DFT results

At the r²SCAN+U shifted to the HSE06 gap level, NaIn₂VF₆ (space group R3̄m) shows an absorption threshold for vertical transitions at α = 1 μm⁻¹ of 4.34 eV, a computed absorption onset relative to the band gap of 1.06 eV, an absorption threshold for vertical transitions at α = 10 μm⁻¹ of 5.29 eV, a direct absorption coefficient at 589 nm of 0.00 per μm and an ideal PCE at 0.5 μm absorber thickness (direct transitions only) of 0.1 %.
According to r²SCAN+rVV10 shifted to the HSE06 gap, C₂₀H₄₀CuN₆O₆ (space group P1̄) has an absorption threshold for vertical transitions at α = 1 μm⁻¹ of 5.07 eV, a computed absorption onset relative to the band gap of 1.45 eV, an absorption threshold for vertical transitions at α = 10 μm⁻¹ of 5.95 eV, a direct absorption coefficient at 589 nm of 0.00 per μm and an ideal PCE at 0.5 μm absorber thickness (direct transitions only) of 0.0 %.
According to r²SCAN shifted to the HSE06 gap, SrAs₂O₆ (space group C2/c) has an absorption threshold for vertical transitions at α = 1 μm⁻¹ of 5.16 eV, a computed absorption onset relative to the band gap of 0.30 eV, an absorption threshold for vertical transitions at α = 10 μm⁻¹ of 6.28 eV, a direct absorption coefficient at 589 nm of 0.00 per μm and an ideal PCE at 0.5 μm absorber thickness (direct transitions only) of 0.0 %.
At the r²SCAN+rVV10 shifted to the HSE06 gap level, C₈H₁₁N₃O₄ (space group P2₁) shows an absorption threshold for vertical transitions at α = 1 μm⁻¹ of 4.03 eV, a computed absorption onset relative to the band gap of 0.10 eV, an absorption threshold for vertical transitions at α = 10 μm⁻¹ of 4.03 eV, a direct absorption coefficient at 589 nm of 0.00 per μm and an ideal PCE at 0.5 μm absorber thickness (direct transitions only) of 0.0 %.
According to r²SCAN+rVV10 shifted to the HSE06 gap, C₁₃H₁₄FNO₇S (space group P2₁) has an absorption threshold for vertical transitions at α = 1 μm⁻¹ of 4.43 eV, a computed absorption onset relative to the band gap of 0.07 eV, an absorption threshold for vertical transitions at α = 10 μm⁻¹ of 4.43 eV, a direct absorption coefficient at 589 nm of 0.00 per μm and an ideal PCE at 0.5 μm absorber thickness (direct transitions only) of 0.0 %.
According to r²SCAN shifted to the HSE06 gap with spin–orbit coupling, KBiCl₄ (space group C2/c) has an absorption threshold for vertical transitions at α = 1 μm⁻¹ of 3.75 eV, a computed absorption onset relative to the band gap of 0.05 eV, an absorption threshold for vertical transitions at α = 10 μm⁻¹ of 3.76 eV, a direct absorption coefficient at 589 nm of 0.00 per μm and an ideal PCE at 0.5 μm absorber thickness (direct transitions only) of 0.4 %.
At the r²SCAN+rVV10 shifted to the HSE06 gap level, RbH2SeI (space group Pmma) shows an absorption threshold for vertical transitions at α = 1 μm⁻¹ of 4.70 eV, a computed absorption onset relative to the band gap of 0.14 eV, an absorption threshold for vertical transitions at α = 10 μm⁻¹ of 5.23 eV, a direct absorption coefficient at 589 nm of 0.00 per μm and an ideal PCE at 0.5 μm absorber thickness (direct transitions only) of 0.0 %.
At the r²SCAN shifted to the HSE06 gap level, BiCrO4F (space group C2/m) shows an absorption threshold for vertical transitions at α = 1 μm⁻¹ of 3.60 eV, a computed absorption onset relative to the band gap of 0.24 eV, an absorption threshold for vertical transitions at α = 10 μm⁻¹ of 3.68 eV, a direct absorption coefficient at 589 nm of 0.00 per μm and an ideal PCE at 0.5 μm absorber thickness (direct transitions only) of 0.8 %.
According to r²SCAN shifted to the HSE06 gap with spin–orbit coupling, Na₂Bi(CO₃)(PO₄) (space group P2₁/m) has an absorption threshold for vertical transitions at α = 1 μm⁻¹ of 4.44 eV, a computed absorption onset relative to the band gap of 0.06 eV, an absorption threshold for vertical transitions at α = 10 μm⁻¹ of 4.55 eV, a direct absorption coefficient at 589 nm of 0.00 per μm and an ideal PCE at 0.5 μm absorber thickness (direct transitions only) of 0.0 %.
At the r²SCAN+rVV10 shifted to the HSE06 gap level, C9H14Br4 (space group P-1) shows an absorption threshold for vertical transitions at α = 1 μm⁻¹ of 4.92 eV, a computed absorption onset relative to the band gap of 0.12 eV, an absorption threshold for vertical transitions at α = 10 μm⁻¹ of 6.16 eV, a direct absorption coefficient at 589 nm of 0.00 per μm and an ideal PCE at 0.5 μm absorber thickness (direct transitions only) of 0.0 %.
At the r²SCAN shifted to the HSE06 gap level, NaBe₂AsH₂ (space group P2₁/m) shows an absorption threshold for vertical transitions at α = 1 μm⁻¹ of 3.68 eV, a computed absorption onset relative to the band gap of 0.26 eV, an absorption threshold for vertical transitions at α = 10 μm⁻¹ of 4.10 eV, a direct absorption coefficient at 589 nm of 0.00 per μm and an ideal PCE at 0.5 μm absorber thickness (direct transitions only) of 0.6 %.
At the r²SCAN+U shifted to the HSE06 gap level, V2O3F3 (space group P1) shows an absorption threshold for vertical transitions at α = 1 μm⁻¹ of 2.86 eV, a computed absorption onset relative to the band gap of 0.03 eV, an absorption threshold for vertical transitions at α = 10 μm⁻¹ of 2.88 eV, a direct absorption coefficient at 589 nm of 0.00 per μm and an ideal PCE at 0.5 μm absorber thickness (direct transitions only) of 6.2 %.
At the r²SCAN+rVV10 shifted to the HSE06 gap level, K₂CeDySe₄ (space group P2/m) (remark: 4f levels left out) shows an absorption threshold for vertical transitions at α = 1 μm⁻¹ of 2.93 eV, a computed absorption onset relative to the band gap of 0.16 eV, an absorption threshold for vertical transitions at α = 10 μm⁻¹ of 4.93 eV, a direct absorption coefficient at 589 nm of 0.00 per μm and an ideal PCE at 0.5 μm absorber thickness (direct transitions only) of 3.6 %.
At the r²SCAN shifted to the HSE06 gap level, SrCaMg30O32 (space group P4/mmm) shows an absorption threshold for vertical transitions at α = 1 μm⁻¹ of 6.20 eV, a computed absorption onset relative to the band gap of 0.01 eV, an absorption threshold for vertical transitions at α = 10 μm⁻¹ of 6.80 eV, a direct absorption coefficient at 589 nm of 0.00 per μm and an ideal PCE at 0.5 μm absorber thickness (direct transitions only) of 0.0 %.
At the r²SCAN+rVV10 shifted to the HSE06 gap level, C₁₀H₂₂Cl₂CuN₂ (space group C2) shows an absorption threshold for vertical transitions at α = 1 μm⁻¹ of 3.07 eV, a computed absorption onset relative to the band gap of 0.05 eV, an absorption threshold for vertical transitions at α = 10 μm⁻¹ of 3.07 eV, a direct absorption coefficient at 589 nm of 0.00 per μm and an ideal PCE at 0.5 μm absorber thickness (direct transitions only) of 0.8 %.
At the r²SCAN shifted to the HSE06 gap with spin–orbit coupling level, CsPb₂F₅ (space group I4/mmm) shows an absorption threshold for vertical transitions at α = 1 μm⁻¹ of 4.27 eV, a computed absorption onset relative to the band gap of 0.00 eV, an absorption threshold for vertical transitions at α = 10 μm⁻¹ of 4.67 eV, a direct absorption coefficient at 589 nm of 0.00 per μm and an ideal PCE at 0.5 μm absorber thickness (direct transitions only) of 0.0 %.